Crystal & System & Functional & Remark & Result \\
\hline
α-cristobalite SiO$_{2}$(101) surface with 4.9 single silanol groups/nm² & reaction Ga-O-H* + Ti(OMe)4 → Ga-O-Ti(OMe)3* + MeOH (next cycle's ligand exchange; following O-H* + GaMe3 → O-GaMe2* + CH4 and then O-GaMe2* + H2O → O-GaMe(OH)* + CH4 and then O-GaMe(OH)* + H2O → O-Ga(OH)2* + CH4; the grafted Ga is bonded to one O and one OH of the surface), 1.63 nm² surface cell & r2SCAN+rVV10 & the reference surface relaxed to a lower form; the starting fragment isn't quite the equation's & ZPE(TS) − ZPE(separated reactants) 0.04 eV; zero-point vibrational energy (ZPVE) correction to the energy of reaction, from separated reactants to separated products -0.04 eV \\
a-Hf$_{2}$Si$_{2}$O$_{5}$N$_{2}$ & reaction Si-N + H2 → Si-H + H-N of one molecule with one Si-N bond, attack at Si bearing 2 O and 2 N, one 1.69 Å bond chosen as representative, leaving N attached to 3 Si with its other bonds 120° and 151° from it & r2SCAN+rVV10 & a learned potential made the glass; other bonds change too; the attacked bond doesn't fully break & zero-point energy correction to the transition-state energy relative to the free gas and the empty glass 0.14 eV; reaction-energy zero-point correction ΔZPE (free gas and pristine glass as reference) 0.31 eV \\